Calculated properties

| Crystal | Symmetry | Theory | Result |
|---|---|---|---|
| La$_{3}$Bi$_{2}$Te | C2/m, monoclinic | r²SCAN | electron-phonon resistivity at 300 K 27 uOhm cm |
| CsCl-type RuSi | Pm-3m | r²SCAN | shear elastic modulus 119 GPa; modulus of elasticity 313 GPa |
| N-phase NaNbO$_{3}$ | - | TASK | calculated difference between the minimum direct gap and the fundamental gap with the TASK functional 0.00 eV |
| TmRu | Pm-3m | r²SCAN | bulk modulus 131 GPa |